{"formula": "ZrN", "sg": "P63/mmc", "xc": "LDA", "density of states at the Fermi level [states/eV per atom]": 0.360, "energy relative to the rocksalt structure [meV/atom]": 378.3}
{"formula": "WTiO4", "sg": "Cmmm", "case": "+2% biaxial strain in the (010) plane, other dimensions held", "xc": "PBEsol", "density of states at the Fermi level [states/eV per atom]": 0.692}
{"formula": "VN", "sg": "P63mc", "xc": "PBE", "density of states at the Fermi level [states/eV per atom]": 0.487, "mean Fermi velocity [10⁵ m/s]": 2.230}
{"formula": "PbVCO", "sg": "P3m1, no. 156", "case": "on the lattice of PbSnCO", "xc": "rev-vdW-DF2", "density of states at the Fermi level [states/eV per atom]": 0.617, "mean Fermi velocity [10⁵ m/s]": 2.380}
{"formula": "TiMoS₄", "sg": "P6̄m2, no. 187", "case": "at 0.5 GPa", "xc": "rev-vdW-DF2", "density of states at the Fermi level [states/eV per atom]": 0.223}
{"formula": "NbN", "sg": "P6₃mc, no. 186", "xc": "PBEsol", "density of states at the Fermi level [states/eV per atom]": 0.290, "mean Fermi velocity [10⁵ m/s]": 3.153}
{"formula": "Mg₂BiTaN₄", "sg": "I4̄m2, no. 119", "xc": "SCAN", "density of states at the Fermi level [states/eV per atom]": 0.089}
{"formula": "Ni₆BPb₂", "sg": "P6̄2m, no. 189", "xc": "rVV10", "density of states at the Fermi level [states/eV per atom]": 0.532}
{"formula": "Cs₂CuInCl₆", "sg": "Fm3̄m, no. 225", "xc": "PBEsol", "density of states at the Fermi level [states/eV per atom]": 0.094}
{"formula": "cubic Laves phase TiCo₂", "case": "-1.5% uniaxial strain along [001]", "xc": "optB88-vdW", "density of states at the Fermi level [states/eV per atom]": 1.427}
{"formula": "NbSn₂S₃Se₃", "sg": "P3m1, no. 156", "xc": "LDA", "density of states at the Fermi level [states/eV per atom]": 0.292}
{"formula": "CoNiSi₄", "sg": "R3̄m, no. 166", "case": "-0.75% uniaxial strain along [11-20]", "xc": "r²SCAN", "density of states at the Fermi level [states/eV per atom]": 0.179}
{"formula": "Sn₂Ga₂Te₅", "sg": "P3̄m1, no. 164", "xc": "r2SCAN+SOC", "remark": "doubtful", "density of states at the Fermi level [states/eV per atom]": 0.487}
{"formula": "SnGa", "sg": "P6₃mc, no. 186", "xc": "PBE", "density of states at the Fermi level [states/eV per atom]": 0.406, "mean Fermi velocity [10⁵ m/s]": 8.894}
{"formula": "TaVC₂", "sg": "P6̄m2, no. 187", "case": "at 3 GPa", "xc": "r2SCAN+rVV10", "density of states at the Fermi level [states/eV per atom]": 0.428, "mean Fermi velocity [10⁵ m/s]": 4.047}
{"formula": "AuAg₂In", "sg": "P3m1, no. 156", "case": "-1.2% biaxial strain in the (11-20) plane", "xc": "PBE", "remark": "doubtful", "density of states at the Fermi level [states/eV per atom]": 0.267, "mean Fermi velocity [10⁵ m/s]": 9.477, "energy relative to the unstrained cell [meV/atom]": 0.409}